Task: estimate the r2SCAN+rVV10//rev-vdW-DF2 result for cyclo[C(CHC)CH(O)CHCHCHCH]* + O* → cyclo[C(CHC)CH(O)CCHCHCH]* + OH* on Ru(10-15) (remark: not checked against measurements).
Answer: reaction energy relative to isolated adsorbed species, without coadsorbate interactions 0.82 eV

Q: What does scalar-relativistic ωB97M-V give for the isolated neutral Zn–As diatomic system (lowest electronic state found, head-on collision, by centre-of-mass energy) (remark: not checked against measurements)?
A: The closest-approach distance at 1 eV is 1.946 Å, the closest-approach distance at 3 eV is 1.757 Å, the closest-approach distance at 10 eV is 1.514 Å, the closest-approach distance at 30 eV is 1.268 Å, the closest-approach distance at 100 eV is 1.006 Å and the closest-approach distance at 300 eV is 0.798 Å.